[PBEsol] AlSiCN (space group P3m1): lowest optical phonon frequency at Γ (imaginary shown as negative) = 242.2 cm^-1, average electronic part of the relative permittivity = 5.836, orientationally averaged refractive index in the long-wavelength limit = 2.416, birefringence (n_e − n_o) = 0.006
[CHGNet 0.3.0 (machine-learned potential)] PtAu2 (space group C2/m), +1.2% uniaxial strain along [100]: lowest optical phonon frequency at Γ (imaginary shown as negative) = 39.81 cm^-1
[PET-OMat-S (machine-learned potential)] ZrSc2N3 (space group P-3m1): lowest optical phonon frequency at Γ (imaginary shown as negative) = 157.2 cm^-1
[MACE-MPA-0 (machine-learned potential)] AlWS4 (space group Cmmm), [100], [001] shear strain component = +5.4%: lowest optical phonon frequency at Γ (imaginary shown as negative) = -111.5 cm^-1
[PBEsol] Sc2SiGe (space group Amm2), [010], [001] shear strain component = +3.38%: lowest optical phonon frequency at Γ (imaginary shown as negative) = 148.8 cm^-1
[PET-OMAD-S (machine-learned potential)] YLiSTe (space group R-3m): lowest optical phonon frequency at Γ (imaginary shown as negative) = 57.03 cm^-1
[r2SCAN+rVV10] WTiS2Te2 (space group P-6m2), uniaxial strain ∥ [11-20]: -2%: lowest optical phonon frequency at Γ (imaginary shown as negative) = 27.67 cm^-1
[rVV10] MgCaAsCl (space group R-3m): lowest optical phonon frequency at Γ (imaginary shown as negative) = 72.85 cm^-1
[MACE-MPA-0 (machine-learned potential)] Cu3HfS4 (space group P-43m): lowest optical phonon frequency at Γ (imaginary shown as negative) = 67.52 cm^-1
[MACE-MPA-0 (machine-learned potential)] Hf2N2Te (space group Immm): lowest optical phonon frequency at Γ (imaginary shown as negative) = 28.59 cm^-1
[PET-OMAD-S (machine-learned potential)] PtV3Hf2 (space group R-3m), uniaxial strain ∥ [0001]: -1.5%: lowest optical phonon frequency at Γ (imaginary shown as negative) = 109.2 cm^-1
[HSE06+D3] solid hydrogen peroxide (HO): lowest optical phonon frequency at Γ (imaginary shown as negative) = 90.89 cm^-1
[SevenNet-l3i5 (machine-learned potential)] fluorite-type Al2Pt (space group Fm-3m), uniaxial strain ∥ [111]: +2.4%: lowest optical phonon frequency at Γ (imaginary shown as negative) = 190.8 cm^-1
[r2SCAN] PbGe4C (space group P3m1), on the lattice of SnGe4C: lowest optical phonon frequency at Γ (imaginary shown as negative) = 32.44 cm^-1
[HSE06] Ga2Ag3Ca (space group Cmmm), -2% equibiaxial strain in (001): lowest optical phonon frequency at Γ (imaginary shown as negative) = 47.42 cm^-1
[r2SCAN] HfSr6O8 (space group Fm-3m): lowest optical phonon frequency at Γ (imaginary shown as negative) = 70.37 cm^-1
[PBEsol] BiIn4 (space group P-3m1): lowest optical phonon frequency at Γ (imaginary shown as negative) = 19.62 cm^-1
[r2SCAN] cubic Laves phase Cr2Ti, +3% biaxial (001) strain at constant perpendicular cell length: lowest optical phonon frequency at Γ (imaginary shown as negative) = 211.6 cm^-1
[r2SCAN] CaO2 (space group Cmcm): lowest optical phonon frequency at Γ (imaginary shown as negative) = -31.46 cm^-1
[PET-OMat-S (machine-learned potential)] GaCuNi (space group Amm2): lowest optical phonon frequency at Γ (imaginary shown as negative) = 59.84 cm^-1
[PBEsol] BaMg2P2 (space group I4/mmm): lowest optical phonon frequency at Γ (imaginary shown as negative) = 60.22 cm^-1, average lattice thermal conductivity at 300 K = 3.432 W/m-K, phonon thermal conductivity perpendicular to the c-axis at 300 K = 4.306 W/m-K, phonon thermal conductivity along the c-axis at 300 K = 1.684 W/m-K, κ_l,avg (300 K, no isotope scattering) = 3.525 W/m-K
[PET-OMat-S (machine-learned potential)] RuSrBa2O6 (space group I4/m), -1.5% equibiaxial strain in (001) (remark: not the ground state): lowest optical phonon frequency at Γ (imaginary shown as negative) = 62.07 cm^-1
[PBEsol] AgCs2SbCl6 double perovskite (space group Fm-3m): lowest optical phonon frequency at Γ (imaginary shown as negative) = 18.62 cm^-1
[HSE06] RhMgTlI6 (space group P312): lowest optical phonon frequency at Γ (imaginary shown as negative) = 21.28 cm^-1
[Stillinger-Weber (force field)] Zn6S5Te (space group Cm), uniaxially strained by +2% along [010], zero transverse strain: lowest optical phonon frequency at Γ (imaginary shown as negative) = 72.37 cm^-1
[PBEsol] In2ZnSe4 (space group P-42m), -1% equibiaxial strain in (001): lowest optical phonon frequency at Γ (imaginary shown as negative) = 53.15 cm^-1
[r2SCAN] Ti3NbSb2P2 (space group P3m1): lowest optical phonon frequency at Γ (imaginary shown as negative) = 97.69 cm^-1
[PET-OMat-S (machine-learned potential)] In2N (space group I41/amd): lowest optical phonon frequency at Γ (imaginary shown as negative) = -169.6 cm^-1
[PBEsol] 2H delafossite AlAuO2: lowest optical phonon frequency at Γ (imaginary shown as negative) = 58.30 cm^-1
[HSE06] Sr6Ca2N4Se (space group R3m), +0.8% biaxial strain in the (0001) plane: lowest optical phonon frequency at Γ (imaginary shown as negative) = 64.03 cm^-1
[BLYP] AgCoTe4 (space group P2/m), pressure: 1 GPa: lowest optical phonon frequency at Γ (imaginary shown as negative) = 64.19 cm^-1
[PBEsol] Nb2ZrC2 (space group Immm): lowest optical phonon frequency at Γ (imaginary shown as negative) = 169.6 cm^-1